| Formula | Symmetry | Functional | Result |
|---|---|---|---|
| K2AgNbS4 | Fddd | HSE06 | calculated smallest direct band-gap energy Eg,dir 3.06 eV; calculated fundamental gap including spin–orbit effects 3.06 eV |
| NaFeGaH6 | P312 | HSE06 | calculated smallest direct band-gap energy Eg,dir 3.44 eV; calculated fundamental gap including spin–orbit effects 3.40 eV |
| NaYMgCl6 | P-31c | r2SCAN+rVV10 | calculated smallest direct band-gap energy Eg,dir 5.51 eV |
| C14H11O4Rb | C2/c | HSE06 | calculated smallest direct band-gap energy Eg,dir 4.61 eV; calculated fundamental gap including spin–orbit effects 4.61 eV |
| KNa2GdI6 | C2 | HSE06 | calculated smallest direct band-gap energy Eg,dir 4.27 eV; calculated fundamental gap including spin–orbit effects 3.65 eV |
| Cu2As2O7 | C2/m | HSE06 | calculated smallest direct band-gap energy Eg,dir 4.25 eV |
| AgMnP2S6 | C2 | HSE06 | calculated smallest direct band-gap energy Eg,dir 0.50 eV |
| BaSr2CdBr8 | P2/m | HSE06 | calculated smallest direct band-gap energy Eg,dir 4.40 eV; calculated fundamental gap including spin–orbit effects 4.31 eV |
| RbYCuCl5 | C2/c | HSE06 | calculated smallest direct band-gap energy Eg,dir 3.90 eV; calculated fundamental gap including spin–orbit effects 3.86 eV |
| Na2CuP4O12 | C2/c | r²SCAN | calculated smallest direct band-gap energy Eg,dir 1.88 eV |
| C19H15ClN4O | Cc | r2SCAN+rVV10 | calculated smallest direct band-gap energy Eg,dir 2.85 eV |
| Bi14Mo5O36 | C2 | HSE06 | calculated smallest direct band-gap energy Eg,dir 3.66 eV; calculated fundamental gap including spin–orbit effects 3.49 eV; calculated direct band gap with SOC 3.52 eV |